DFT results

DFT (r2SCAN) predicts that a Ga atom (bonded to 5 O; 2.29 Å from the defect) at an O vacancy (charge 0; the missing O was bonded to 2 In and 2 Ga; nearest metals In at 1.8 Å, Ga at 1.8 Å, In at 2.1 Å, Ga at 2.3 Å and Ga at 3.7 Å) in amorphous indium gallium oxide with an atomic In:Ga ratio of 2:1 (remark: such values missed their lab check; a learned potential made the glass) has a nuclear quadrupole coupling constant C_Q of ⁷¹Ga of 16.7 MHz and a quadrupolar asymmetry parameter η_Q of 0.85.
LAK on r²SCAN geometries predicts that an O atom (bonded to 1 In and 3 Zn; to 1 In and 2 Zn without the defect; 2.95 Å from the defect) at interstitial H (charge -1; as H on metal; nearest metals Zn at 1.7 Å, Zn at 1.7 Å, Zn at 2.6 Å, Zn at 2.7 Å and Zn at 3.0 Å) in a-In–Ga–Zn–O with cation ratio In:Ga:Zn = 2:1:3 (remark: such values missed their lab check; a learned potential made the glass; usually not the lowest form at this charge; includes a lasting rearrangement of the glass) has a ¹⁷O quadrupole coupling constant (C_Q) of 2.04 MHz.
PBEsol on r²SCAN+rVV10 geometries predicts that FE Hf0.5Zr0.5O2(111) (Pca2_1) between (111)-oriented rhodium plates with no voltage across them (6 cation planes thick, ordered alloy, fcc Rh strained to fit the film, abrupt single-domain model, polarization counted from cubic fluorite, with 1/2 O removed and 1/2 F added for each outermost cation at its top interface, at the bottom electrode) (remark: the same calculation in r2SCAN+rVV10 missed its lab check; includes any change in the interface's bonding) has a ferroelectric modulation of the electron barrier height (polarisation away from minus towards the electrode) of -0.13 eV.
HISS gives an O vacancy near the interface of SiO2 on the polar faces of 4H-SiC (model 3) (0.8 Å into the amorphous SiO2 from interface 1, the Si face, (0001), of 4H-SiC against SiO2, at a site bonded to 2 Si) (remark: one site in one model; a metastable level in HSE06; the same calculation in HSE06 missed its lab check) a defect level (+2/+1) above E_V of 4H-SiC of 0.92 eV.
harmonic transition-state theory on rev-vdW-DF2 gives the reaction Ru(acac)2(CO)2* + O* → Ru(acac)(CO)2* + CH3C(O)2CHC(CH3)O* on Ru(0001) precovered with 5.0 O per nm² (1.59 nm² cell, acac: acetylacetonate) (remark: this method missed its lab check on clean surfaces' barriers; a lower path, on which other bonds change too, may exist; only an estimate, as no saddle converged; may be too fast, as any rise to the separated fragments isn't counted) a log10(k_f/s⁻¹) at 200 °C, per site at unit coverages of 0.0, a log10(k_f/s⁻¹) at 300 °C, per site at unit coverages of 2.4 and a log10(k_f/s⁻¹) at 400 °C, per site at unit coverages of 4.1.
rev-vdW-DF2 gives the band of the bend of CH bonded to two O (the lower in wavenumber of 2 such; one mode per cell) at the reacting site after the step O-HfCl3* + HCOOH → O-HfCl2(O2CH)* + HCl (earlier: HfCl4 binds at O-H and loses Cl as HCl) on α-cristobalite SiO2(101) slab bearing 4.9 single silanols (≡Si-OH) per square nanometer of surface (1.6 nm² cell) (remark: not checked against measurements; the product may have lower forms) an IR band intensity per simulation cell (electric field along the surface normal) of 0.3 km/mol.
DFT (r2SCAN) predicts that an O atom (bonded to 2 Ga and 1 Zn; 2.94 Å from the defect) at interstitial H (charge -1; as a hydroxyl; nearest metals Ga at 2.3 Å, Zn at 2.5 Å, In at 2.6 Å, Ga at 3.1 Å and In at 3.1 Å) in a-In–Ga–Zn–O with cation ratio In:Ga:Zn = 2:3:1 (remark: not checked against measurements; a learned potential made the glass; metals trap two of the electrons, and in HSE06 such forms are almost never as stable as charge +1; includes a lasting rearrangement of the glass; without the cell's charged background, about 0.2 eV higher per unit of positive charge; with the core hole its sign may differ) has an initial-state oxygen 1s core-electron binding energy minus its mean value in the film without defects of 0.19 eV and an initial-state contribution to the O 1s binding energy shift, referenced to the same atom with no defect present of 0.09 eV.
DFT (r2SCAN) predicts that a Ga atom (bonded to 4 O; to 5 O without the defect; 2.30 Å from the defect) at an O vacancy (charge +2; the missing O was bonded to 1 In, 2 Ga and 1 Zn; nearest metals In at 1.9 Å, Ga at 2.2 Å, Zn at 2.2 Å, Ga at 2.3 Å and Zn at 2.9 Å) in a-In–Ga–Zn–O with cation ratio In:Ga:Zn = 2:1:1 (remark: not checked against measurements; a learned potential made the glass; without the cell's charged background, about 0.2 eV higher per unit of positive charge; with the core hole its sign may differ) has an initial-state gallium 1s core-electron binding energy minus its mean value in the film without defects of 0.27 eV and an initial-state contribution to the Ga 1s binding energy shift, referenced to the same atom with no defect present of 0.18 eV.
rev-vdW-DF2//r²SCAN+rVV10 gives the etch step (*As)2(*Br)2InBr → the surface without it + InBr3(g) (InBr3 leaving; once the site has reacted with 3 Br2) on pristine In0.5Ga0.5As(110) surface (1.46 nm² cell) (remark: not checked against measurements; the alloy is an ordered stand-in) an E_rxn to the isolated products of 1.11 eV.
PBEsol on HSE06 geometries predicts that Li on Al's site in wurtzite AlN in P63mc (charge -1, spin 1/2, about C3v symmetry, nucleus: Al with 4 N at 1.89 to 1.91 Å, 2.83 Å from the atom with the most spin) (remark: the isotropic part lacks core polarization) has an a_iso(²⁷Al) of 5.73 MHz and a ²⁷Al dipolar hyperfine coupling b (A_∥ = a_iso + 2b) of 0.43 MHz.
r²SCAN+rVV10 predicts that a free-standing brookite TiO2(001) slab with 6 cation layers (indexed on a 9.2 × 5.4 × 5.1 Å cell, with 1 × (O replaced by 2 Cl) on each face per 50 Å² cell) (remark: the same calculation in HSE06 missed its lab check; the k-mesh can miss a band edge) has an ionisation potential from the bulk valence band maximum averaged over the two faces of 8.52 eV.
harmonic transition-state theory on r²SCAN+rVV10//rev-vdW-DF2 predicts that the decomposition of Al(CH3)* to Al* + CH3* over Pt(111) (remark: the same calculation in rev-vdW-DF2 missed its lab check on barriers; a much lower path may exist) has a lg(k_fwd/s⁻¹) at 200 °C of -0.1, a lg(k_fwd/s⁻¹) at 300 °C of 2.0, a lg(k_fwd/s⁻¹) at 400 °C of 3.4 and a log10 k_b (s⁻¹ per site, unit coverages) at 300 °C of 7.4.
r²SCAN+rVV10 gives the reaction Si-Si + HCl → Si-Cl + H-Si of one molecule with one Si-Si bond in a-SiOₓ (x = 1.75, Si40O70 model) (at one 2.35 Å bond picked for a low transition state, with the attacked Si bonded to 3 O and 1 Si, and the leaving Si to 3 O and 1 Si at angles of 102°, 103° and 132° to the bond) (remark: this method missed its lab check on reaction energies; the glass is a bond-switching model) an energy of reaction from the separated gas molecule and glass, negative when energetically favored of 0.14 eV.
ωB97M-V/SMD//B3LYP-D4 predicts that the first intermediate in the aqueous cleavage of the Si-N bond of Si(OPO(OH)2)(OH)2-NHSiH3 (a cluster model of nitride in phosphoric acid) by two HF (3 further explicit waters, etchant at 1 mol/L, its parts already together, associative path; at this point: adduct) has a Wiberg bond order between the central Si and the leaving N of 0.79, a charge of the central Si in Knizia's intrinsic atomic orbital scheme of 1.88 e, an IAO-derived partial atomic charge on the N being displaced of -1.19 e and a Si-F Wiberg bond order (new bond) of 0.50.
HSE06-D3(BJ)//r²SCAN+rVV10 predicts that the reaction Ga* + 3 F* + 2 NMe3(g) → Ga vacancy + GaF3(NMe3)2(g) at a top Ga atom (originally bonded to 5 F) on fivefold site of GaF3(01-12) (2.01 nm² cell) (remark: not checked against measurements) has a total reaction energy per atom removed of 1.38 eV.
ωB97M-V/SMD//B3LYP-D4 gives aqueous Si–N cleavage of the SiF3-NHSi(OH)3 cluster model of SiN_x with water as the reactant and H3PO4 as the promoter (3 further explicit waters, etchant at 1 mol/L, associative path) (remark: this method missed its lab check) a free energy of adduct intermediate IM3 with respect to the isolated reactants at 25 °C of -38.1 kJ mol⁻¹, a Gibbs free energy change from the separated reactants to the fourth intermediate (an adduct) at 25 °C of -23.5 kJ mol⁻¹, a free energy of intermediate 5 (adduct) at 25 °C with respect to the separated reactants of 23.0 kJ mol⁻¹, a free energy of the sixth transition state (Si-O bond breaking) relative to the isolated reactants at 25 °C of 25.0 kJ mol⁻¹, a Gibbs free energy of intermediate 6 (adduct) relative to the separated reactants at 25 °C of -12.0 kJ mol⁻¹ and a ΔG_TS7 relative to the separated reactants, Si-N cleavage, 25 °C of -2.6 kJ mol⁻¹.